Simulation summary

| Formula | Space group | Theory | Unit-cell edge length a [angstrom] | Cell length c [angstrom] | Crystallographic density D_x [g/cc] | Average nearest-neighbor distance ⟨d_NN⟩ [angstrom] | observed |
|---|---|---|---|---|---|---|---|
| tetragonal Sn2Co | I4/mcm | PBEsol | 6.278 | 5.399 | 9.249 | 2.701 | a = 6.36, c = 5.45 Å (CuAl2 type, X-ray diffraction) |